reaction Ru(dmbd)(CO)3* → Ru(CO)3* + dmbd* on Ru(0001) precovered with 10.1 H per nm², 1.59 nm² cell, dmbd: 2,3-dimethylbutadiene
functional: harmonic transition-state theory on optB88-vdW//rev-vdW-DF2
remark: the same calculation in rev-vdW-DF2 missed its lab check on clean surfaces' barriers; the search may have missed a lower arrangement of the layer; a lower path may have been missed; only an estimate, as no saddle converged; may be too fast, as any rise to the separated fragments isn't counted
log10 of the forward rate constant in s⁻¹ at 200 °C: 6.0
log10 of the forward rate constant in s⁻¹ at 300 °C: 7.5
log10 of the forward rate constant in s⁻¹ at 400 °C: 8.6
common logarithm of the reaction probability per surface collision from the gas phase at 300 °C, layer blocking not included: 0.0

dissociation of adsorbed AlHCl into adsorbed AlCl and H on Mo(110)
functional: harmonic transition-state theory on r2SCAN+rVV10//rev-vdW-DF2
remark: the same calculation in rev-vdW-DF2 missed its lab check on barriers
log10 of the forward rate constant in s⁻¹ at 200 °C: 11.2
log10 of the forward rate constant in s⁻¹ at 300 °C: 11.6
log10 of the forward rate constant in s⁻¹ at 400 °C: 11.8
common logarithm of the rate constant of the back reaction in s⁻¹ per site, at 300 °C and unit coverages: 10.0